Calculated properties

Calculations on an O atom (bonded to 4 In at 2.11 to 2.37 Å) in non-crystalline In–Ga–Zn oxide with [In]:[Ga]:[Zn] = 3:1:1 (non-defective cell, melt-quench realization 3) with r2SCAN (remark: such values missed their lab check; a learned potential made the glass) yield a ¹⁷O C_Q of 1.13 MHz and a η (EFG) of 0.71.

Calculations on an O atom (bonded to 1 In and 3 Zn; 3.53 Å from the defect) at interstitial H (charge -1; as H on metal; nearest metals Zn at 1.7 Å, In at 2.0 Å, Zn at 2.4 Å, Zn at 3.1 Å and Ga at 3.3 Å) in non-crystalline In–Ga–Zn oxide with [In]:[Ga]:[Zn] = 1:1:4 with HSE06 on r²SCAN geometries (remark: such values missed their lab check; a learned potential made the glass; usually not the lowest form at this charge) yield a ¹⁷O C_Q of 1.89 MHz.

Calculations on an O atom (bonded to 2 In and 2 Zn; 2.64 Å from the defect) at an O vacancy holding one H (charge +1; as H on metal; the missing O was bonded to 2 In, 1 Ga and 1 Zn; nearest metals In at 2.1 Å, Zn at 2.2 Å, In at 2.2 Å, Ga at 2.5 Å and Zn at 3.0 Å) in amorphous In-Ga-Zn oxide (In:Ga:Zn = 2:1:1) with LAK on r²SCAN geometries (remark: such values missed their lab check; a learned potential made the glass) yield a ¹⁷O C_Q of -1.26 MHz.

With HSE06 on r²SCAN geometries, we obtain for an O atom (bonded to 3 In and 1 Zn; 3.46 Å from the defect) at interstitial H (charge -1; as H on metal; nearest metals In at 1.7 Å, In at 1.9 Å, In at 2.7 Å, In at 2.8 Å and In at 3.4 Å) in amorphous In-Zn oxide (In:Zn = 1:1) (remark: such values missed their lab check; a learned potential made the glass; usually not the lowest form at this charge) a ¹⁷O C_Q of -1.33 MHz.

Calculations on an O atom (bonded to 2 Ga and 1 Zn; 3.34 Å from the defect) at an O vacancy (charge +2; the missing O was bonded to 1 In, 2 Ga and 1 Zn; nearest metals In at 2.4 Å, Ga at 2.5 Å, Zn at 2.5 Å, Ga at 2.7 Å and Ga at 3.3 Å) in low-density a-InGaZnO4 model with ρ = 5.53 g·cm⁻³ with r2SCAN (remark: such values missed their lab check; a learned potential made the glass) yield a ¹⁷O C_Q of 5.41 MHz and a η (EFG) of 0.61.

With HSE06 on r²SCAN geometries, we obtain for an O atom (bonded to 2 Ga and 1 Zn; 2.24 Å from the defect) at an O vacancy holding one H (charge -1; as H on metal; the missing O was bonded to 2 Ga and 2 Zn; nearest metals Zn at 1.9 Å, Ga at 2.1 Å, Ga at 2.1 Å, Zn at 2.2 Å and Zn at 3.2 Å) in amorphous Ga-Zn-O with Ga:Zn = 1:1 (remark: such values missed their lab check; a learned potential made the glass; metals trap two of the electrons, and in HSE06 such forms are almost never as stable as charge +1) a ¹⁷O C_Q of 5.69 MHz.

Calculations on an O atom (bonded to 3 In; 2.95 Å from the defect) at an O vacancy (charge +2; the missing O was bonded to 2 In and 1 Ga; nearest metals In at 2.1 Å, Ga at 2.4 Å, In at 2.8 Å, In at 3.1 Å and In at 3.5 Å) in amorphous In-Ga oxide (In:Ga = 3:1) with LAK on r²SCAN geometries (remark: such values missed their lab check; a learned potential made the glass; includes a lasting rearrangement of the glass) yield a ¹⁷O C_Q of 5.83 MHz.

With HSE06 on r²SCAN geometries, we obtain for an O atom (bonded to 3 In and 1 Zn; 2.69 Å from the defect) at an O vacancy (charge +2; the missing O was bonded to 3 In; nearest metals In at 2.2 Å, In at 2.9 Å, In at 3.0 Å, Zn at 3.1 Å and Ga at 3.6 Å) in non-crystalline In–Ga–Zn oxide with [In]:[Ga]:[Zn] = 2:1:2 (remark: such values missed their lab check; a learned potential made the glass) a ¹⁷O C_Q of 3.28 MHz.

Calculations on an O atom (bonded to 2 In and 2 Zn; 2.91 Å from the defect) at interstitial H (charge -1; as a hydroxyl; nearest metals Zn at 2.3 Å, Ga at 2.5 Å, In at 2.5 Å, Zn at 2.7 Å and Ga at 2.8 Å) in amorphous In-Ga-Zn oxide (In:Ga:Zn = 4:1:1) with r2SCAN (remark: such values missed their lab check; a learned potential made the glass; it may ionize in a larger cell; metals trap two of the electrons, and in HSE06 such forms are almost never as stable as charge +1; the sign means little, as η is near 1) yield a ¹⁷O C_Q of -1.90 MHz and a η (EFG) of 0.95.

With HSE06 on r²SCAN geometries, we obtain for an O atom (bonded to 1 In and 3 Zn at 1.90 to 2.50 Å) in non-crystalline In–Ga–Zn oxide with [In]:[Ga]:[Zn] = 2:1:3 (non-defective cell, melt-quench realization 1) (remark: such values missed their lab check; a learned potential made the glass) a ¹⁷O C_Q of 3.11 MHz.

Calculations on an O atom (bonded to 1 In and 2 Ga; 2.40 Å from the defect) at interstitial H (charge +1; as a hydroxyl; nearest metals Ga at 2.4 Å, In at 2.6 Å, In at 2.7 Å, In at 3.0 Å and Ga at 3.3 Å) in non-crystalline In–Ga–Zn oxide with [In]:[Ga]:[Zn] = 2:2:1 with HSE06 on r²SCAN geometries (remark: such values missed their lab check; a learned potential made the glass; includes a lasting rearrangement of the glass) yield a ¹⁷O C_Q of 5.69 MHz.

Calculations on an O atom (bonded to 2 In and 1 Ga at 1.83 to 2.27 Å) in non-crystalline In–Ga–Zn oxide with [In]:[Ga]:[Zn] = 1:2:1 (non-defective cell, melt-quench realization 3) with r²SCAN with semicore states (remark: such values missed their lab check; a learned potential made the glass) yield a ¹⁷O C_Q of 4.00 MHz.